First-principles data

Ca5CdO6 (Cm), +1.5% uniaxial strain along [100] by PBEsol => conduction-band effective mass 0.42 m₀
tetragonal La3Ge2N3O4 (I-4m2, no. 119) by PBE => conduction-band effective mass 0.27 m₀
TlMnF3 (Pm-3m), +2.25% uniaxial strain along [001] by PBEsol+U => conduction-band effective mass 0.46 m₀
tetragonal Sc2AsPO8 (I-4m2, no. 119), -0.75% equibiaxial strain in (001) by PBEsol (remark: doubtful) => conduction-band effective mass 0.90 m₀
rhombohedral SnPbI6 (R3, no. 146), ε_[11-20] = -1.6%, uniaxial by r2SCAN+D3(BJ) => conduction-band effective mass 0.85 m₀
SnPb3O4 (I4mm), +2.4% biaxial strain in the (001) plane by rev-vdW-DF2 => conduction-band effective mass 0.31 m₀
BiSb3Te6, freestanding sheet, in-plane ε_xx = ε_yy = +3% by RPBE+D3 => conduction-band effective mass 0.10 m₀
monoclinic LaMg4NaP4 (P2/m, no. 10) by BLYP+D3 => conduction-band effective mass 0.45 m₀
cubic Sr2NaO6Cl (Fm-3m, no. 225) by PBE => conduction-band effective mass 0.54 m₀
tetragonal Ti2LaLiO6 (I-42m, no. 121), 1.5 GPa by PBE (remark: doubtful) => conduction-band effective mass 0.74 m₀
tetragonal Sn5HfN8 (I-4, no. 82) by r2SCAN => conduction-band effective mass 0.14 m₀
monoclinic SnBr4 (P2_1/c, no. 14), 6 GPa by r2SCAN+D3(BJ) => conduction-band effective mass 0.47 m₀
monoclinic HfO2 (P21/c), -4.5% biaxial strain in the (010) plane by GLLB-SC => conduction-band effective mass 1.13 m₀
tetragonal ZrHf3O8 (P-4m2, no. 115), -1% equibiaxial strain in (100) by PBE => conduction-band effective mass 1.01 m₀
orthorhombic TiZrO4 (Cmmm, no. 65), ε_[010] = +0.75%, uniaxial by PBEsol (remark: doubtful) => conduction-band effective mass 0.91 m₀
rhombohedral KCsF2 (R-3m, no. 166) by LDA (remark: doubtful) => conduction-band effective mass 0.42 m₀